Computed values

At the diffusion Monte Carlo on cohesion (with LDA's fixed nodes) level, orthorhombic RbH2SeI [No. 51] shows a DMC cohesive energy of 2.58 eV/atom.